[r2SCAN+rVV10] 5-coordinate surface site on α-AlF3(01-12), reaction Al(NMe2)2* + F* → Al vacancy + AlF(NMe2)2(g) at a top Al atom (originally bonded to 5 F), 1.92 nm² cell (remark: not checked against measurements; a state may be metastable): E_des(etch product) = 4.70 eV